DFT results

ordered In$_{0.25}$Ga$_{0.75}$N in P-43m
functional: DFT (PBEsol)
remark: doubtful
total (electronic + ionic) dielectric constant: 12.1

SnS2 in P42/nmc
functional: PBE+D3(BJ)
remark: doubtful
total (electronic + ionic) dielectric constant: 11.5
measured: SnS2 (P-3m1): static permittivity = 6.2 (along c, infrared reflectivity)

Zn2TeS in P-4m2
functional: DFT (PBE)
remark: doubtful
total (electronic + ionic) dielectric constant: 11.6

Li2H4O2BrCl in P21/m
functional: DFT (PBEsol)
total (electronic + ionic) dielectric constant: 9.9

ordered Al$_{0.75}$Ga$_{0.25}$H$_3$ in R-3m
functional: DFT (PBEsol)
total (electronic + ionic) dielectric constant: 9.8

ordered Hf$_{0.5}$Ti$_{0.5}$O$_2$ in Pnc2
functional: DFT (PBE)
total (electronic + ionic) dielectric constant: 34.1
measured: Hf0.5Ti0.5O2 (Pbcn): static permittivity = 33.3 (ceramic, quenched (high) form)

ordered MgTe$_{0.75}$Se$_{0.25}$ in P-43m
functional: DFT (PBE)
total (electronic + ionic) dielectric constant: 7.9

Sn$_2$SiGeO$_8$ in Immm
functional: DFT (PBEsol)
total (electronic + ionic) dielectric constant: 13.4